PbN3Br (space group Pnma, no. 62) / WC / electron effective mass: 0.64 electron masses
Sn4S4Se3Te (space group Pm, no. 6), neutral vacancy on the sulfur sublattice (site 4 of 4), calculated in a cell of 24 atoms / HSEsol / density of states within about 0.4 eV of the Fermi level: 0.044 states/eV per atom
MgCdHg3Te5 (space group Imm2, no. 44) / PBEsol / bulk modulus: 40 GPa
ilmenite-type zinc metastannate, sodium substitutional on zinc, 1 out of 8 / r2SCAN / lattice constant a: 5.316 Å / lattice constant c: 14.11 Å / mean distance from the doped site to its 6 nearest neighbours: 2.277 Å / change in volume per atom: 0.979 %
Fe3Ga2SiGe3 (space group Cmcm, no. 63) / r2SCAN (remark: doubtful) / energy of mixing from Fe3Ga2Si4 and Fe3Ga2Ge4 in the Cmcm structure: 33.51 meV/atom
TaRuCoGa (space group F-43m), neutral Co-on-Ga antisite, 32-atom cell / PBEsol (remark: doubtful) / mean outward shift of the defect site's first shell of neighbours: 0.036 Å / largest shift of a host atom: 0.060 Å
CdHg7S3Te5 (space group P1), neutral Hg vacancy (site 4 of 7), 32-atom cell, from the pure elements / TM (remark: doubtful: it includes the strain energy of another functional's geometry) / formation energy: 1.5 eV
InSiS3 (space group P-31m, no. 162) / r2SCAN (remark: doubtful: it includes the strain energy of another functional's geometry) / formation energy: -0.7 eV per atom
Sr3Ca3SnS8 (space group R-3m, no. 166), scandium substitutional on calcium, 1 out of 6 / PBEsol / computed widest gap near the Fermi level: 0.766 eV / computed gap between filled and empty levels: 0.000 eV
Sn3SiO8 (space group P-4m2, no. 115) / HSE06 / electron effective mass: 0.40 electron masses
Ba2OsInO6 (space group Fm-3m), neutral Ba-on-In antisite, 40-atom cell, from the pure elements / GAM (remark: not the ground state; doubtful: it includes the strain energy of another functional's geometry) / formation energy: 1.3 eV
YCoGa5 (space group P4/mmm, no. 123) / LDA / density of states within about 0.4 eV of the Fermi level: 0.343 states/eV per atom
Pb2CdSSe2 (space group I4mm, no. 107) / HSE06 / lattice constant a: 4.247 Å / lattice constant c: 17.69 Å / density: 7.461 g/cm³ / mean distance to the nearest neighbour: 2.781 Å / shortest distance between two atoms: 2.634 Å
MgSi2O5 (space group Cmcm, no. 63), (001) surface, 19.2 Å slab / PBEsol / computed band gap: 3.3 eV
Mg2CdS2Se (space group Cmc21, no. 36), (100) surface, 12.3 Å slab / HISS / computed band gap: 4.0 eV
SiO2 (silica) (space group P21/c, no. 14), boron substitutional on silicon (site 3 of 4), 1 out of 16 / TASK / net spin moment of the cell: 0.999 μB / largest spin moment on one atom: 0.336 μB
trirutile-type MgBi2O6, silver substitutional on bismuth, 1 out of 8 / HSE06 / substitution energy: 6.2 eV
LaAuPb (space group Cmc21, no. 36) / PBEsol / lattice constant a: 4.845 Å / lattice constant b: 8.391 Å / lattice constant c: 7.764 Å
Fe7GaN2 (space group Fm-3m, no. 225), neutral vacancy on the iron sublattice (12-fold site), calculated in a cell of 40 atoms / r2SCAN (remark: doubtful) / net spin moment of the cell: 67.31 μB
KScS2 (space group R-3m, no. 166), (11-20) surface, 5.7 Å slab / HSE06 / computed smallest direct gap: 2.650 eV
Ca2Rh3AlSi4 (space group P-4m2, no. 115), neutral vacancy on the rhodium sublattice (5-fold site), supercell size: 30 atoms, reference: pure elements / MACE-MPA-0 (machine-learned potential) / formation energy: 2.1 eV
Pd10Au2InBi3 (space group Pmmm, no. 47) / r2SCAN / volume: 17 Å³ per atom
Cr3PtAu4 (space group Cmmm, no. 65) / HSE06 (remark: not the ground state) / volume: 17 Å³ per atom
CaCu3SiGe3O12 (space group R-3, no. 148) / r2SCAN / bulk modulus: 244 GPa
YZnFeO6 (space group P312) / r2SCAN-L (remark: doubtful: it includes the strain energy of another functional's geometry) / formation energy: -1.7 eV per atom
Sc5AlN6 (space group Cmmm, no. 65), (010) surface, 13.2 Å slab / PBEsol / surface energy: 1.2 J/m²
Ti2Pd2InBi (space group I-42d, no. 122), (110) surface, 4.4 Å slab / WC / work function: 3.9 eV
Ti8Fe3CoIn4 (space group P1) / r2SCAN / mean distance from Fe to its 9 nearest neighbours: 2.542 Å
Mg3RhPt2In3 (space group P-62m, no. 189), (10-10) surface, 6.7 Å slab / r2SCAN / work function: 4.2 eV
Ca3InN3 (space group Cmcm, no. 63), (001) surface, 5.0 Å slab / HSE06 / computed band gap: 1.3 eV
ScMnGe (space group P4/nmm, no. 129), (001) surface, 13.4 Å slab / BEEF-vdW / work function: 3.4 eV
MnS2 (manganese disulfide), 2D sheet / PBEsol+U / largest spin moment on one atom: 3.605 μB